DFT results

With ωB97X-D3(BJ), we obtain for gaseous Cr(CO)5(PF3)⁻ (doublet, anion of: pentacarbonyl(trifluorophosphine)chromium) a net Hirshfeld charge on the Cr atom of 0.13 e, a lowest sum of C and O Hirshfeld charges within one carbonyl ligand of -0.19 e, a max. signed Hirshfeld charge on one CO ligand of -0.12 e, a Hirshfeld charge of the trifluorophosphine ligand of -0.47 e, a Hirshfeld atomic spin population of chromium of 0.10 and a minimum Hirshfeld spin population on a single CO ligand of 0.00.